Computed values

According to PBE+D3(BJ), a free-standing 2D crystal of WMo₃SeTe₇ [Pm, no. 6] (layer number N = 1) has an enthalpy of formation of -0.18 eV per atom.
According to DFT (PBEsol), the (112̄0) surface of CSi₃ [R3m, no. 160] (t_film = 5.0 Å) has a specific surface energy of 1.18 J/m2.
According to DFT (PBEsol), SnGe₂Si₇C₂ [Cm, no. 8] has a calculated energy gap of 0.00 eV.
According to DFT (PBE), a neutral N monovacancy (V_N) in layered hexagonal AlN (32-atom host supercell) (remark: doubtful) has a calculated maximum bandgap in the neighbourhood of the Fermi energy of 2.426 eV. In the lab, undoped AlN (hexagonal) shows a band gap of 6.2 eV (300 K, direct).
At the DFT (PBEsol) level, a (101) surface slab of Co₂B (around 8 angstroms thick, outermost boron swapped out for carbon) shows a mean nearest-neighbour (NN) spacing of 1.993 Å, a thickness t measured between outermost atomic centres of 6.649 Å and a nearest-neighbour distance from a substitution site to the rest of the slab of 1.945 Å.
According to MACE-MPA-0+D3(BJ) (machine-learned potential), Ba₂SrCaSn₄O₁₂ [I4/mmm, no. 139] has a cell volume per atom of 13.9 Å³/atom.
According to DFT (PBE), the (112̄0) surface of ZrWN₂ [P6̄m2, no. 187] (t_film = 5.5 Å) has a mean nearest-neighbour (NN) spacing of 2.124 Å, a distance between the top and bottom atomic planes of the slab of 4.388 Å and a min. internuclear distance of 2.045 Å.
According to PET-OMat-S (machine-learned potential), Pt substituting for Ir in fcc Ir [Fm-3m] (1 in 27) has a substitution energy of 0.18 eV.
At the DFT (PBEsol) level, a sheet of WSTe (remark: doubtful) shows an E_vac − E_CBM of 4.55 eV.
According to r2SCAN meta-GGA, the (311) surface of CaCl₂ [Fm3̄m, no. 225] (t_film = 10.0 Å) (remark: doubtful: it includes the strain energy of another functional's geometry) has a specific surface energy of 0.26 J/m2.
At the DFT (PBE) level, the (010) surface of WSiGe [Pmmn, no. 59] (t_film = 4.0 Å) (remark: doubtful: it includes the strain energy of another functional's geometry) shows a specific surface energy of 1.79 J/m2.
At the DFT-LDA level, Ge on the N site (Ge_N) (next to 3 Sc and 3 Y) in YSc₂N₃ [P3̄m1, no. 164] (1/12 substitution) (remark: doubtful: it includes the strain energy of another functional's geometry) shows a substitution energy of 6.69 eV.
At the r2SCAN+rVV10 level, a sheet of beta-InSe [P63/mmc] (1 layer) shows an ionization potential (IP) of 6.27 eV.
At the DFT (PBEsol) level, the (100) surface of ZrTiSi₂ [Pmn2₁, no. 31] (t_film = 3.7 Å) shows a work function of 4.08 eV.
According to DFT (PBEsol), Hf₄C₃N [Pm3̄m, no. 221] has a mass density of 13.23 g/cc, a mean nearest-neighbour (NN) spacing of 2.289 Å, a cell parameter a of 4.577 Å, an average bond length from C to its 6 closest atoms of 2.289 Å and an average bond length from N to its 6 closest atoms of 2.289 Å.
According to r2SCAN meta-GGA, Y₂ScIn₃AlGaN₈ [Cm, no. 8] (remark: doubtful: it includes the strain energy of another functional's geometry) has an enthalpy of formation of -0.81 eV per atom.